Calculated properties

crystal; space group; case; theory; remark; result
amorphous indium gallium zinc oxide with an atomic ratio of In:Ga:Zn = 1:2:1; -; "O atom (bonded to 1 In and 3 Zn; 2.78 Å from the defect) at interstitial H (charge -1; as a hydroxyl; nearest metals Ga at 2.2 Å, Zn at 2.4 Å, Zn at 2.5 Å, Ga at 2.5 Å and Zn at 2.6 Å)"; LAK on r²SCAN geometries; "such values missed their lab check; a learned potential made the glass; metals trap two of the electrons, and in HSE06 such forms are almost never as stable as charge +1; includes a lasting rearrangement of the glass"; quadrupole coupling C_Q of ¹⁷O -1.82 MHz
HfO2/SiO2 on Si0.5Ge0.5(001) strained to Si; -; "Ge atom (bonded to 3 Si at 2.37 to 2.40 Å and 1 Ge at 2.40 Å; 6.1 Å from the defect's centre; 7.4 Å into the Si0.5Ge0.5 from the Si0.5Ge0.5/SiO2 interface at the channel's upper face) at interstitial H (charge -1; 7.2 Å into the Si0.5Ge0.5 from the Si0.5Ge0.5/SiO2 interface at the channel's upper face) in a stack"; r²SCAN ΔSCF on HSE06 geometries; "atoms' shifts narrowly missed their lab check; one small model of the interface; the alloy is an ordered stand-in"; core-level Ge 2p binding-energy shift (relative to the same atom without the defect) -0.18 eV
NiAl; Pm-3m; C-O pair (C off-centre on a vacant Ni site and O off-centre on a vacant Ni site), CsCl type structure, 108-site supercell, 2.79 Å apart, on lattice sites 4.05 Å apart, sharing 2 host neighbours, C beside 1 Ni and 4 Al, O beside 4 Al and 1 Ni; DFT-r2SCAN; -; "change in the relaxation volume on pairing 0.6 Å³; largest displacement of a host atom 0.33 Å; Bader charge of C -2.42 e; shortest C-Ni distance 1.93 Å; displacement of C off the lattice site 1.20 Å; Bader charge of O -1.70 e"
monoclinic ZrO2; P21/c; C on O's site next to La on Zr's site, charge 0, at a 4-fold site of O, C1 symmetry, atom: the defect's C, with 1 O, 3 Zr and 1 La as neighbours; DFT-r2SCAN; -; "on-site force constant (stiffest axis, with all other atoms held) 30.1 eV/Å²; on-site force constant (middle axis, with all other atoms held) 25.9 eV/Å²; on-site force constant (softest axis, with all other atoms held) 8.17 eV/Å²"
Os; P63/mmc, No. 194; freestanding 1.08-nm-thick (0001)-oriented thin film, 5-atomic-layer slab, ordered N adsorption on the top side at 7.7 × 10¹⁴ atoms/cm², conduction along [11-20] at 300 K, site-projected within atomic spheres; DFT-r2SCAN; -; "share of the ballistic conductance (on the adsorbed N) 1.7 %; share of the ballistic conductance (layer 1 from the top) 19.9 %; share of the ballistic conductance (layer 2 from the top) 18.5 %; share of the ballistic conductance (layer 3 from the top) 17.2 %; share of the ballistic conductance (layer 4 from the top) 16.8 %; share of the ballistic conductance (layer 5 from the top) 25.8 %"
amorphous indium gallium zinc oxide with an atomic ratio of In:Ga:Zn = 10:1:1; -; "O atom (of a hydroxyl; neighbours Zn at 2.00 Å (which has 5 O), In at 2.24 Å (6 O), In at 2.32 Å (6 O); H at 0.990 Å; 0.99 Å from the defect) at interstitial H (charge +1; as a hydroxyl; nearest metals Zn at 2.5 Å, In at 2.8 Å, In at 2.9 Å, In at 3.0 Å and In at 3.0 Å), 1 eV smearing, energy calibration from the experimental ZnO peak position"; r²SCAN with half a core hole; "not checked against measurements; a learned potential made the glass; the structure isn't a minimum in HSE06; includes a lasting rearrangement of the glass"; "peak cross-section of the O K-edge absorption (1st of 2 peaks) 0.61 Mb; peak cross-section of the O K-edge absorption (2nd of 2 peaks) 1.52 Mb"
ordered Hf0.5Zr0.5O2; Pc, No. 7; lanthanum atom occupying a zirconium lattice site next to an aluminum atom occupying a zirconium lattice site, polar orthorhombic phase, Hf and Zr in alternate (001) planes, charge -1, spin 1/2, about C1 symmetry, nucleus: La with 8 O at 2.31 to 2.90 Å, part of the defect, 4.48 Å from the atom with the most spin; DFT-HSE06; this charge is never the stable one; "net spin on the atom (in its Voronoi cell) 0.017 electrons; net s spin on the atom (in its PAW sphere) 0.002 electrons; net p spin on the atom (in its PAW sphere) 0.009 electrons; net d spin on the atom (in its PAW sphere) 0.003 electrons; net f spin on the atom (in its PAW sphere) 0.003 electrons"
bare MgO(100); -; one impact of a neutral 25 eV Ar atom, incident along the normal, aimed at a point 0.1 Å from the middle of the widest gap between the top atoms, on a line that passes 1.40 Å from O at the top and 1.45 Å from Mg at the top, slab at 0 K, depths below the host's highest atom, negative above it; r²SCAN molecular dynamics; one trajectory, not a mean; "distance from the projectile to its nearest atom (at 37.1 fs) 1.92 Å; distance from the projectile to its nearest atom (at 80 fs) 2.42 Å; distance from the projectile to its nearest atom (at 129.6 fs) 2.21 Å; distance from the projectile to its nearest atom (at 149.4 fs) 2.91 Å; distance from the projectile to its nearest atom (at 158.6 fs) 3.27 Å; distance from the projectile to its nearest atom (at 176.8 fs) 4.18 Å"
(La, Al) co-substituted perovskite BaTiO3 (1 La on Ba sites and 1 Al on Ti sites per 8 formula units); -; single SQS realization in space group R3m, no external stress, a ≤ b ≤ c in the pseudocubic frame; DFT (LDA); "not checked against measurements; includes local shifts around the defects"; "mean polar displacement of Ti along a 0.033 Å; mean polar displacement of Ti along b 0.033 Å; mean polar displacement of Ti along c 0.033 Å"
a-In-Zn-O (cation ratio In:Zn = 1:1); -; hydroxyl's O at an O vacancy holding two H (charge +2); LAK ΔSCF on r²SCAN geometries; "a learned potential made the glass; some sites aren't minima in HSE06; some sites include a lasting rearrangement of the glass"; scatter (1σ) of the core-level O 1s binding-energy shift (over 7 sites) 0.20 eV
InGaZnO4; P2/m, No. 10; fluorine at an interstitial site next to a hafnium atom occupying an indium lattice site, cation-ordered structure, In site coordinated by 6 O, average distance 2.19 Å, total magnetic moment 1 μB for q = +1 and 0 μB for q = 0, metastable configuration for q = 0; DD-r²SCAN + one-dimensional multiphonon theory with HSE06 coupling; "other routes probably dominate; such values missed their lab check badly, and real capture can be far faster"; direct multiphonon capture cross-section at 300 K (electron capture at charge +1) 2.3e-16 cm²
TiN(001)/a-HfO2/TiN(001) stack; -; "O atom (bonded to 3 Hf at 2.01 to 2.20 Å; 3.1 Å from the defect's centre; 4.3 Å into the amorphous HfO2 from the electrode's outer plane) at interstitial N (2.2 Å into the amorphous HfO2 from the electrode's outer plane) in a stack"; PBEsol ΔSCF on r²SCAN geometries; "atoms' shifts narrowly missed their lab check; one small model of the interface; the stack has a lower, rebuilt form; includes a wider rearrangement of the stack; the oxide's binding energies are probably too high"; core-level O 1s binding energy (from the Fermi level, calibrated to one measured line) 530.48 eV